Formula	Theory	Remark	Result
isolated Cl adatom on 2% biaxially compressed free-standing monolayer 2H-WS₂	rev-vdW-DF2	not checked against measurements	uncharged-defect formation energy (μ from Cl₂ gas) 0.48 eV
C on N's site beside a vacancy of N in free-standing monolayer h-BN	r2SCAN+rVV10	a lower bound, as the guest's own compounds aren't counted; not checked against measurements	E_f (q = 0), B-rich, μ_C from graphite 4.83 eV; E_f (q = 0), N-rich, μ_C from graphite 10.21 eV
W_Mo in freestanding 1L MoS₂ (2H phase, biaxial strain ε = +4%)	rev-vdW-DF2	not checked against measurements	E_f (q = 0) relative to bcc W and bcc Mo 0.16 eV
Re on Sn's site in free-standing monolayer 1T-SnS2	rev-vdW-DF2	not checked against measurements	E_form⁰ with respect to hcp Re and α-Sn 0.75 eV
Pb_Sn in free-standing monolayer 1T-SnSe₂	r2SCAN+rVV10	not checked against measurements	neutral-state defect formation energy relative to fcc Pb and α-Sn 1.08 eV
an adatom of Mg on free-standing monolayer 2H-MoSe2	HSE06	not checked against measurements	charge-neutral formation energy, hcp Mg reference 1.38 eV